First-principles data

At the DFT (r2SCAN) level, MoSc4Lu2N8 [#8] shows a net spin moment of 0.00 μ_B/atom.